Relaxed structures from a DFT study of the aqueous equilibrium [Mo(OH)4(H2O)2] + C2H4O2 ⇌ [Mo(C2H3O2)(OH)3(H2O)2] + H2O; ligand, in any protonation state: acetate

They can include metastable forms and fragments. Learned potentials proposed many of the starting structures.

A dissolved species (2 C, 8 H, 1 Mo and 6 O atoms, triplet), relaxed in B3LYP-D4 in a continuum of water:
17
pbc="F F F"
Mo -0.353 -1.082 0.234
O 0.681 0.62 -0.304
C 0.298 1.859 -0.388
C 1.365 2.825 -0.838
O -0.857 2.237 -0.123
H 0.983 3.852 -0.859
H 2.23 2.759 -0.161
H 1.713 2.536 -1.843
O 0.011 -1.903 -1.457
O 0.83 -1.317 1.722
O -1.443 -2.918 0.738
O -1.976 -0.136 0.493
H 0.531 -1.372 -2.085
H 0.665 -2.106 2.267
H -1.913 -2.929 1.59
H -0.949 -3.755 0.692
H -1.815 0.83 0.323

A dissolved species (2 C, 10 H, 1 Mo and 7 O atoms, triplet), relaxed in B3LYP-D4 in a continuum of water:
20
pbc="F F F"
Mo -0.383 0.638 -0.711
O 0.215 -0.743 0.702
C -0.327 -1.856 1.09
C 0.442 -2.6 2.153
O -1.399 -2.294 0.635
H 0.532 -1.965 3.048
H 1.463 -2.804 1.793
H -0.055 -3.542 2.416
O 1.569 1.791 -0.168
O -1.965 -0.327 -1.129
O -0.95 2.146 -2.205
O -0.995 1.9 0.653
O 0.897 -0.04 -2.028
H -1.108 3.047 -1.873
H -1.994 -1.149 -0.574
H -0.352 2.241 -2.967
H 2.206 1.886 -0.895
H -0.772 1.685 1.573
H 1.54 -0.695 -1.71
H 1.437 2.681 0.196

A dissolved species (2 C, 8 H, 1 Mo and 6 O atoms, triplet), relaxed in B3LYP-D4 in a continuum of water:
17
pbc="F F F"
Mo -0.935 -0.885 0.955
O -0.245 0.39 -0.706
C 0.885 0.799 -1.042
C 1.075 1.721 -2.199
O 1.968 0.469 -0.393
H 1.942 1.405 -2.796
H 0.168 1.762 -2.813
H 1.293 2.727 -1.802
O 0.945 -0.98 1.435
O -1.965 0.601 1.579
O -1.687 -2.086 -0.33
O -1.558 -2.092 2.414
H 1.739 -0.135 0.396
H 1.215 -1.506 2.207
H -1.887 1.414 1.048
H -1.561 -1.841 -1.264
H -1.393 -1.764 3.312

A dissolved species (2 C, 8 H, 1 Mo and 6 O atoms, triplet), relaxed in B3LYP-D4 in a continuum of water:
17
pbc="F F F"
Mo -0.88 0.258 -0.559
O 0.681 -0.754 0.334
C 1.565 -0.36 1.2
C 2.576 -1.405 1.598
O 1.597 0.792 1.669
H 2.056 -2.313 1.941
H 3.241 -1.032 2.386
H 3.171 -1.684 0.713
O -2.122 -0.988 0.2
O -0.494 1.873 0.357
O -2.567 1.312 -1.485
O -0.095 -0.048 -2.278
H 0.293 1.723 0.946
H -3.063 -0.834 0.005
H -0.583 0.315 -3.038
H -2.973 0.902 -2.268
H -2.405 2.242 -1.721

A dissolved species (2 C, 10 H, 1 Mo and 7 O atoms, singlet), relaxed in B3LYP-D4 in a continuum of water:
20
pbc="F F F"
Mo -0.243 1.308 -0.124
O -0.628 -0.569 -1.015
C -0.98 -1.676 -0.451
C -1.159 -2.847 -1.387
O -1.159 -1.812 0.779
H -1.86 -2.574 -2.19
H -0.192 -3.076 -1.862
H -1.525 -3.732 -0.853
O 1.008 1.568 -1.66
O 1.671 0.085 0.692
O 0.863 2.938 0.758
O -0.839 0.527 1.831
O -1.692 2.125 -0.44
H 0.945 0.852 -2.314
H 1.788 0.016 1.653
H 2.519 0.407 0.348
H 1.598 3.329 0.255
H 1.135 2.921 1.69
H -0.291 0.665 2.619
H -0.96 -0.456 1.672

A dissolved species (2 C, 8 H, 1 Mo and 6 O atoms, singlet), relaxed in B3LYP-D4 in a continuum of water:
17
pbc="F F F"
Mo 1.01 0.813 -0.64
O -0.978 0.335 -0.126
C -1.561 -0.801 0.066
C -3.047 -0.733 0.312
O -0.963 -1.901 0.073
H -3.227 -0.193 1.256
H -3.486 -1.736 0.374
H -3.529 -0.156 -0.491
O 1.416 -1.244 -0.491
O 0.766 2.162 0.79
O 3.06 1.084 -0.141
O 0.891 1.385 -2.225
H 0.572 -1.73 -0.204
H 3.337 1.779 0.481
H 3.684 0.343 -0.053
H 2.211 -1.612 -0.073
H -0.156 2.209 1.093

A dissolved species (2 C, 6 H, 1 Mo and 5 O atoms, singlet), relaxed in B3LYP-D4 in a continuum of water:
14
pbc="F F F"
Mo 0.986 0.243 0.979
O -0.62 -1.132 0.612
C -1.295 -0.251 -0.025
C -2.555 -0.576 -0.744
O -0.78 0.924 -0.04
H -3.047 -1.442 -0.283
H -3.22 0.298 -0.76
H -2.296 -0.833 -1.785
O 2.282 1.581 -0.02
O 2.266 -1.034 0.165
O 1.233 0.558 2.616
H 3.067 1.239 -0.486
H 1.984 2.384 -0.477
H 1.994 -1.96 0.248

A dissolved species (2 C, 10 H, 1 Mo and 7 O atoms, singlet), relaxed in B3LYP-D4 in a continuum of water:
20
pbc="F F F"
Mo 0.634 0.168 -1.168
O 0.227 1.113 0.678
C -0.896 1.209 1.309
C -0.833 1.933 2.633
O -1.977 0.736 0.897
H -0.22 1.34 3.331
H -0.332 2.904 2.504
H -1.834 2.076 3.057
O 2.462 -0.108 -0.408
O -1.49 -0.289 -1.423
O 0.23 -1.782 0.196
O 1.227 -1.368 -2.564
O 0.664 1.492 -2.222
H 2.583 0.344 0.442
H -1.903 -0.016 -0.55
H -1.792 -1.179 -1.661
H -0.488 -2.378 -0.07
H 1.009 -2.348 0.314
H 2.111 -1.764 -2.477
H 0.62 -2.083 -2.816

A dissolved species with 12 outer waters (2 C, 34 H, 1 Mo and 19 O atoms, triplet), relaxed in B3LYP-D4 in a continuum of water:
56
pbc="F F F"
Mo -0.029 -0.785 -0.252
O 0.614 -2.326 0.966
C 0.232 -3.554 1.096
C 0.978 -4.344 2.142
O -0.681 -4.068 0.418
H 0.868 -3.848 3.118
H 2.051 -4.348 1.897
H 0.606 -5.374 2.203
O 1.52 0.707 0.621
O -1.35 -1.919 -1.025
O -0.685 0.82 -1.515
O -1.023 0.007 1.26
O 1.494 -1.049 -1.479
H -0.593 1.784 -1.279
H -1.292 -2.83 -0.629
H -0.395 0.702 -2.452
H 2.084 1.078 -0.105
H -0.7 -0.29 2.145
H 2.231 -1.585 -1.1
H 1.056 1.477 1.035
O 0.307 -0.167 -3.836
H 0.878 0.332 -4.439
H 0.912 -0.619 -3.205
O -2.441 -1.087 -3.393
H -2.114 -1.482 -2.55
H -1.626 -0.732 -3.791
O 0.3 -0.576 3.666
H 1.176 -0.817 3.31
H 0.402 0.365 3.94
O -0.734 3.428 -0.979
H -1.631 3.563 -1.391
H -0.118 3.988 -1.475
O -3.956 0.897 -2.063
H -3.407 0.251 -2.564
H -3.826 0.663 -1.113
O -0.253 2.561 1.605
H -0.437 3.057 0.777
H -0.745 1.709 1.495
O 2.892 1.276 -1.654
H 2.413 0.429 -1.834
H 2.434 1.942 -2.189
O 2.961 -0.911 2.298
H 3.686 -0.441 2.736
H 2.511 -0.233 1.74
O -3.198 3.505 -2.049
H -3.46 2.548 -2.122
H -3.243 3.852 -2.953
O 3.561 -2.335 -0.088
H 4.445 -2.085 -0.395
H 3.454 -1.881 0.778
O 0.497 2.159 4.236
H 1.409 2.443 4.399
H 0.29 2.476 3.329
O -3.651 0.339 0.644
H -3.971 1.098 1.153
H -2.704 0.229 0.914

A dissolved species with 12 outer waters (2 C, 34 H, 1 Mo and 19 O atoms, triplet), relaxed in B3LYP-D4 in a continuum of water:
56
pbc="F F F"
Mo -0.841 -0.361 -0.043
O 0.244 -1.644 1.223
C 0.254 -2.942 1.29
C 1.216 -3.534 2.288
O -0.48 -3.665 0.593
H 0.919 -3.226 3.302
H 2.228 -3.141 2.11
H 1.221 -4.629 2.224
O 0.358 1.415 0.764
O -1.828 -1.82 -0.79
O -1.943 0.989 -1.298
O -1.989 0.198 1.442
O 0.685 -0.282 -1.27
H -1.795 1.963 -1.095
H -1.501 -2.666 -0.382
H -1.794 0.883 -2.276
H 0.796 1.906 0.05
H -1.632 0.198 2.358
H 1.403 -0.944 -1.125
H -0.137 2.085 1.292
O -1.147 3.232 2.176
H -1.025 4.112 2.562
H -2.123 3.071 2.104
O 1.022 3.769 -1.841
H 1.742 3.796 -1.193
H 1.156 2.929 -2.348
O 1.587 -0.238 3.166
H 2.078 0.464 2.712
H 1.161 -0.756 2.439
O -0.846 0.912 3.94
H 0.05 0.555 3.747
H -0.864 1.781 3.493
O -1.39 -2.086 -3.496
H -1.612 -2.022 -2.536
H -1.359 -1.148 -3.783
O -3.633 2.286 1.677
H -3.924 2.594 0.805
H -3.104 1.459 1.498
O 1.143 1.413 -3.199
H 1.937 1.16 -3.694
H 1.041 0.736 -2.458
O -1.489 3.549 -0.783
H -0.572 3.671 -1.137
H -1.383 3.591 0.186
O -1.356 0.689 -3.916
H -1.813 1.229 -4.578
H -0.427 1.028 -3.864
O 2.48 -2.373 -1.205
H 3.369 -2.161 -1.524
H 2.011 -2.763 -1.986
O 1.014 -3.376 -3.292
H 0.169 -2.869 -3.414
H 1.456 -3.343 -4.153
O 3.27 -1.777 4.751
H 2.676 -1.252 4.166
H 3.319 -2.645 4.325
